optB88-vdW//r2SCAN+rVV10 run on bare Ru(0001) slab, reaction Ru(tmm)(CO)3 → Ru(tmm)(CO)2* + CO* (Ru(tmm)(CO)3 = tricarbonyl(trimethylenemethane)ruthenium) at a full inhibitor layer of methanesulfonic acid (bound by MeSO3H → CH3SO3* + ½ H2; 5.7 per nm²), less one molecule per cell,, 1.57 nm² supercell (remark: not checked against measurements; a structure isn't fully relaxed; a surface atom is drawn up, over an unknown barrier; from a constrained structure, not a true saddle; the inhibitors move aside, over an unknown barrier) finished: transition-state energy (relative to the separated reactants) = 2.91 eV, activation barrier (from the adsorbed state) = 3.70 eV, shift of the transition-state energy by the inhibitor (inhibited less uninhibited surface, each at its best site) = 6.06 eV
optB88-vdW//r2SCAN+rVV10 run on amorphous Si3N4 with 4.3 NH2 and 4.3 NH per nm², reaction [C5H9O2]* + MoCl5 → Cl* + [C5H9O2]MoCl4 at a full inhibitor layer of pivalic acid (bound by tBuCOOH + NH2* → C5H9O2* + NH3; 3.4 per nm²), less one molecule per cell,, 1.16 nm² cell (remark: not checked against measurements; its edge-sharing tetrahedra may be unusually reactive; one patch of a glass that a learned potential made; the slab has a lower form) finished: transition-state energy (relative to the separated reactants) = 1.52 eV, activation barrier (from the adsorbed state) = 2.82 eV, reaction energy (from the separated reactants to the adsorbed products) = -0.73 eV, reaction energy (from the separated reactants to the separated products) = 0.08 eV
rev-vdW-DF2//r2SCAN+rVV10 run on a-Al₂O₃ slab with 7.2 surface OH per nm², reaction O-H* + MoO2Cl2 → O-MoO2Cl* + HCl at a full inhibitor layer of 1-octanethiol (bound by OctSH + OH* → C8H17S* + H2O; 4.5 per nm²), 1.11 nm² supercell (remark: not checked against measurements; an unconfirmed saddle; one patch of a glass that a learned potential made; the slab has a lower form) finished: transition-state energy (relative to the separated reactants) = 1.46 eV, activation barrier (from the adsorbed state) = 1.77 eV
RPBE//r2SCAN+rVV10 run on TiN(111), with a full layer of O in the places of the next N, and H on one O in three, carrying the product of O-H* + RuO4 → O* and (RuO4·H)*, reaction RuO3(OH)* + H2 → (RuO3(OH)·H2)* (with its H-H bond parted), 0.93 nm² supercell (remark: not checked against measurements; other bonds change too; the path was followed in a higher electronic state; the reference surface relaxed to a lower form) finished: transition-state energy (relative to the separated reactants) = 1.08 eV
HSE06-D3(BJ)//r2SCAN+rVV10 run on dried amorphous SiO₂ with 1.4 × 10¹⁴ free OH/cm² and strained, exposed surface Si, reaction HfCl4 → HfCl3* + Cl* at a full inhibitor layer of aniline (bound by aniline → C6H6N* + H*; 1.4 per nm²), less one molecule per cell,, 1.45 nm² supercell (remark: not checked against measurements; one patch of a glass that a learned potential made; the slab has a lower form) finished: transition-state energy (relative to the separated reactants) = -0.98 eV, activation barrier (from the adsorbed state) = 0.53 eV, shift of the transition-state energy by the inhibitor (inhibited less uninhibited surface, each at its best site) = 0.11 eV, reaction energy (from the separated reactants to the adsorbed products) = -3.56 eV
PBE0-D3(BJ) on r2SCAN+rVV10 geometries run on amorphous SiBCN with 8% H (modelled as Si28B24N54C8H10), reaction B-N + H2 → B-H + H-N of one molecule with one B-N bond, mean over 3 typical bonds (remark: barely checked against measurements; the glass is a bond-switching model; this glass's gap and easiest reactions may be those of defects; probably about 0.2 eV too low, to judge by coupled cluster on molecules; at some sites the attacked bond doesn't fully break) finished: transition-state energy (relative to the free gas and the empty glass) = 1.73 eV, activation barrier (from the molecule's lowest state beside the bond) = 1.90 eV
rev-vdW-DF2//r2SCAN+rVV10 run on bare Mo(110), reaction Mo(NtBu)2(NMe2)2 → Mo(NtBu)(NMe2)2* + NtBu* (Mo(NtBu)2(NMe2)2 = bis(tert-butylimido)bis(dimethylamido)molybdenum) at a full inhibitor layer of butanethiol (bound by BuSH → C4H9S* + ½ H2; 5.9 per nm²), less one molecule per cell,, 1.54 nm² cell (remark: not checked against measurements; a surface atom is drawn up, over an unknown barrier; from a constrained structure, not a true saddle; its electronic state is in doubt) finished: transition-state energy (relative to the separated reactants) = 6.15 eV, activation barrier (from the adsorbed state) = 6.83 eV, shift of the transition-state energy by the inhibitor (inhibited less uninhibited surface, each at its best site) = 10.36 eV
rev-vdW-DF2//r2SCAN+rVV10 run on bare W(110) slab, reaction HfCpCl3 → Hf(C5H5)Cl2* + Cl* (HfCpCl3 = trichloro(cyclopentadienyl)hafnium) at a full inhibitor layer of aniline (bound by aniline → C6H6N* + ½ H2; 2.0 per nm²), 1.48 nm² supercell (remark: not checked against measurements; from a constrained structure, not a true saddle) finished: transition-state energy (relative to the separated reactants) = -0.88 eV